Simulation summary

Calculations on a dilute Bi solute in cobalt digermanide (Cmce, No. 64) with r2SCAN yield a solution enthalpy ΔH_sol of bismuth of 1.45 eV, an enthalpy of solution of Bi at saturation of 1.45 eV and a misfit volume of Bi of 13.0 Å³. Calculations on a dilute Bi solute in Ir₃Co (I4/mmm, No. 139) with r2SCAN yield a solution enthalpy ΔH_sol of bismuth of 2.55 eV, an enthalpy of solution of Bi at saturation of 2.63 eV and a misfit volume of Bi of 7.2 Å³.